[r2SCAN+rVV10] clean ruthenium (0001) surface, reaction HfCp(OMe)3 → Hf(C5H5)(OMe)2* + OMe* (HfCp(OMe)3 = (cyclopentadienyl)trimethoxohafnium), supercell area of 1.01 nm²: transition-state Bader charge of the reacting Ru atom = 0.25 e, transition-state Bader charge of the reacting Hf atom = 2.19 e, transition-state Bader charge of the reacting O atom = -1.09 e